Computed values

r2SCAN+D4 run on CuSe3Br in Pmna, No. 53 finished: K_0 = 24 GPa
DFT-HSE06 run on perovskite BaSnO3 finished: formation energy = -2.26 eV/atom
HSEsol run on K2Ca(CO3)2 in R-3m finished: G (polycrystalline average) = 24.8 GPa, aggregate Young's modulus = 64.2 GPa, polycrystalline Poisson's ratio ν = 0.293, elastic constant C11 = 128 GPa, elastic constant C12 = 40.4 GPa, elastic constant C13 = 29.9 GPa
G₀W₀@r2SCAN run on cubic perovskite CsCaCl3 in Pm-3m, on the r2SCAN+rVV10 structure finished: theoretical E_g^dir = 8.80 eV
vdW-DF-cx run on rock-salt LiBr in Fm-3m finished: zone-center transverse-optic mode frequency ω_TO = 189 cm-1 [expt.: zone-centre TO phonon 170.9 cm⁻¹ (300 K)]
SCAN run on Mn3Sn in P63/mmc, No. 194 finished: magnetic moment per atom = 0.81 μB/atom
optB86b-vdW run on pyrophanite (MnTiO3) in R-3 (remark: in its own antiferromagnetic order) finished: magnetic moment per atom = 0.00 μB/atom
BLYP run on CdCl2-type NiI2 (remark: it relaxed far from the starting structure; of the electrons alone, at long wavelengths) finished: optical refractive index = 2.08, linear birefringence = 1.01
OFR2 run on PrRu4P12 in Im-3, No. 204 finished: elastic constant C33 = 312 GPa, elastic constant C44 = 107 GPa, elastic constant C66 = 107 GPa
vdW-DF3-opt2 run on corundum-type Ti2O3 finished: lattice constant a = 5.073 Å, unit-cell parameter c = 13.878 Å [expt.: a = 5.155, c = 13.61 Å (corundum)]
revPBE run on CaV2O6 in C2/m, No. 12 (remark: it relaxed far from the starting structure) finished: optical dielectric constant = 3.67
PBE0 run on Ba4Ru3O10 in Cmce finished: elastic constant C33 = 159 GPa, elastic constant C44 = 53.7 GPa, elastic constant C66 = 45.9 GPa